DFT results

HSE06 on r2SCAN geometries gives an O atom (bonded to 2 Ga and 1 Zn; 3.57 Å from the defect) at interstitial H (charge +1; as a hydroxyl; nearest metals Zn at 2.4 Å, Zn at 2.5 Å, In at 2.6 Å, Ga at 2.9 Å and In at 3.0 Å) in melt-quenched amorphous InGaZnO₄ (quench rate 3 K/ps) (remark: such values missed their lab check; a learned potential made the glass; includes a lasting rearrangement of the glass) a ¹⁷O C_Q of 4.44 MHz.